| crystal | space group | system | theory | remark | result |
|---|---|---|---|---|---|
| isolated neutral Fe–Os atom pair | - | lowest unrestricted SCF solution located | scalar-relativistic PBE0 | unlike r2SCAN's | net number of unpaired spins (1.6 Å apart) 2 |
| non-polar orthorhombic (Pbcn) HfO2 with Lu on 12.5% of the cation sites and Nb on 12.5% of the cation sites | - | stress-free, one quasi-random Hf24Lu4Nb4O64 cell | DFT (LDA) | not checked against measurements | energy relative to the polar Pca21 phase 109.1 meV per formula unit |
| amorphous ternary oxide containing indium and gallium in a mole ratio of 1 to 1 | - | O atom (bonded to 1 In and 2 Ga; 3.79 Å from the defect) at interstitial H (charge -1; as a hydroxyl; nearest metals Ga at 2.5 Å, In at 2.7 Å, Ga at 2.8 Å, In at 3.1 Å and Ga at 3.3 Å) | DFT (r2SCAN) | such values missed their lab check; a learned potential made the glass; it may ionize in a larger cell; metals trap two of the electrons, and in HSE06 such forms are almost never as stable as charge +1; includes a lasting rearrangement of the glass | quadrupole coupling C_Q of ¹⁷O 4.22 MHz; field-gradient asymmetry η 0.67 |
| an isolated pair of neutral Cr and As atoms | - | lowest electronic state found, spin-unrestricted | scalar-relativistic ωB97M-V | unlike r2SCAN's | net number of unpaired spins (1.3 Å apart) 3 |
| BN(C(CH₃)(NCH₃))(CH₃)(ads) on Cu(111) | - | - | optB88-vdW//rev-vdW-DF2 | the same calculation in rev-vdW-DF2 missed its lab check | formation energy (against BH3(g), NH3(g), CH4(g) and H2(g)) 2.72 eV |
| diamond cubic elemental silicon | Fd3̄m | Os_{Si}, ground-state structure at each charge state q | hybrid DFT (HSE06) | - | isotropic principal value of the elastic dipole (positive if it expands the crystal) (charge 0) -1.1 eV |
| inward diffusion of H at the Si-terminated IrSi(011) surface | - | axes b < a < c, the most weakly bound atom of an adsorbed layer of 10.2 H atoms/nm² (8 per cell), with the others left on the surface, from its most stable site on the surface to that up to 2.15 Å deep | rev-vdW-DF2 | not checked against measurements | overall barrier (without zero-point energy) 1.39 eV; zero-point correction to the barrier -0.02 eV; rate prefactor (300 °C) 7.8e+12 s⁻¹ |
| gaseous NbEtF4 | - | name: ethyltetrafluoroniobium | ωB97M-V//ωB97X-D3(BJ) | not checked against measurements | vertical ionization energy 10.75 eV; adiabatic ionization energy 9.34 eV; vertical electron affinity 0.98 eV; adiabatic electron affinity 1.71 eV; anion vertical detachment energy 2.22 eV |
| isolated neutral Tc–Pb atom pair | - | lowest-energy state found, with respect to the isolated atoms | scalar-relativistic LDA | not checked against measurements; lacks spin-orbit coupling, which matters here | interaction energy (1.1 Å apart) 187.4 eV; interaction energy (1.2 Å apart) 122.6 eV; interaction energy (1.3 Å apart) 80.39 eV; interaction energy (1.4 Å apart) 52.52 eV; interaction energy (1.5 Å apart) 34.08 eV; interaction energy (1.6 Å apart) 21.68 eV |
| single Pt atom on unsupported graphene with a six-carbon pore, one hexagon in size, whose 6 pore-edge atoms are substituted by O | - | - | r2SCAN+rVV10 | this method missed its lab check | binding energy (at its deepest site, against the free atom, positive if bound) 2.59 eV; energy relative to the free atom (at the transition state for passing through) -0.55 eV; energy relative to bulk Pt (at its deepest site) 3.52 eV; energy relative to bulk Pt (at the transition state for passing through) 5.56 eV; energy relative to an adatom on the pristine sheet (at its deepest site) -0.84 eV; energy relative to an adatom on the pristine sheet (at the transition state for passing through) 1.20 eV |
| ScRu2 | P63/mmc | (10-11) top surface, current in that plane and perpendicular to [-12-10], single crystal with fully diffuse surfaces | r2SCAN + a Boltzmann size-effect model | not checked against measurements; its bulk resistivity comes from a calculation that missed its lab check | thin-film resistivity at 295 K (5 nm thick) 60.2 μΩ cm; thin-film resistivity at 295 K (10 nm thick) 55.3 μΩ cm; thin-film resistivity at 295 K (20 nm thick) 53.1 μΩ cm |
| OH-terminated amorphous HfO₂ (6.7 OH nm⁻²) | - | reaction [C4H10O3P]H* + Hf(NMe2)4 → [C4H10O3P]Hf(NMe2)3* + HNMe2 (Hf(NMe2)4 = tetrakis(dimethylamido)hafnium) at a full inhibitor layer of butylphosphonic acid (bound by BuPO3H2 + OH* → PC4H10O3* + H2O; 3.3 per nm²), 1.19 nm² supercell | rev-vdW-DF2//r2SCAN+rVV10 | not checked against measurements; one patch of a glass that a learned potential made; the separated products may be too high | reaction energy (from the separated reactants to the separated products) -0.63 eV |
| SiF₃N(CH₃)₂* → N(CH₃)₂* + SiF₃* on Si-terminated tetragonal WSi₂(112) | - | - | rev-vdW-DF2 | not checked against measurements | reaction energy (each species adsorbed separately) -0.67 eV |
| amorphous In2O3 | - | In atom (bonded to 6 O; to 5 O without the defect; 3.29 Å from the defect) at interstitial H (charge -1; as a hydroxyl; nearest metals In at 2.6 Å, In at 2.7 Å, In at 2.7 Å, In at 2.8 Å and In at 2.9 Å) | HSE06 on r2SCAN geometries | such values missed their lab check, which had only other elements; a learned potential made the glass; it may ionize in a larger cell; metals trap two of the electrons, and in HSE06 such forms are almost never as stable as charge +1 | quadrupole coupling C_Q of ¹¹⁵In -80 MHz |
| regular Si–O bond near the interface between amorphous SiO₂ and amorphous HfO₂ on top of it | - | 1.3 Å into the amorphous SiO2 from interface 1, total charge 0, reaction: Si-O + H2 → Si-H + H-O | HISS + transition-state theory with a kT/h prefactor | one path at one site in one model; not checked against measurements | log10 of the zero-point-corrected forward rate per second (at 125 °C) -41.0; log10 of the zero-point-corrected forward rate per second (at 400 °C) -18.7 |
| gas-phase reaction [ZnH(OiPr)]2 → 2 ZnH(OiPr) | - | - | CCSD(T)//PBE0-D3(BJ) | not checked against measurements | dissociation enthalpy at 298 K 184.8 kJ/mol |